crystal  case  functional  remark  ⁷⁵As isotropic hfcc [MHz]  ⁷⁵As dipolar hyperfine coupling A_dip (A∥ = A_iso + 2A_dip) [MHz]
GaAs  nearest-neighbor N_As–Ga_As pair, charge +1, spin 1/2, about C1 symmetry, nucleus: As with 4 Ga at 2.45 to 2.47 Å, 3.83 Å from the atom with the most spin  PBEsol on HSE06 geometries  the isotropic part lacks core polarization; in a test radical the isotropic part was over 25% off the all-electron value  26.6  14.8